Calculated properties

Q: What does r2SCAN+D3(BJ) give for C4Br4S3 (space group No. 2)?
A: The lowest optical phonon at the zone centre (negative if imaginary) is 21.50 cm⁻¹, the mean electronic relative permittivity is 4.208 and the long-wavelength refractive index (mean over directions) is 2.051.